Computed values

compound & symmetry & system & functional & result \\
\hline
Ta$_2$VW$_3$ & P4/mmm, tetragonal & neutral vanadium antisite on the Ta site, 24-atom host supercell & DFT-HSE06 & density of states within about 0.4 eV of the Fermi level 0.693 states/eV per atom \\
Ba$_3$ScTi$_2$O$_9$ & P$\bar{3}$m1, trigonal & - & vdW-DF-C09 & density of states within about 0.4 eV of the Fermi level 0.542 states/eV per atom; largest spin moment on one atom 0.001 μB \\
inverse perovskite Ti$_3$InN & - & P incorporated on the N sublattice ($\mathrm{P_{N}}$), 1 in every 8 substituted & DFT (LDA) & calculated gap between filled and empty levels 0.000 eV \\
Pd$_9$GaSn$_2$ & P4/mmm, tetragonal & - & SCAN & energy of formation -0.48 eV/atom \\